Calculated properties

formula; symmetry; method; result
CrZn6; Fm-3m; DFT (r2SCAN); "mean Bader charge (Cr) 0.50 e; mean Bader charge (Zn) -0.08 e"
TiTcRhSn; F-43m; DFT (r2SCAN); "mean Bader charge (Ti) 1.44 e; mean Bader charge (Tc) -0.72 e; mean Bader charge (Rh) -1.08 e; mean Bader charge (Sn) 0.37 e"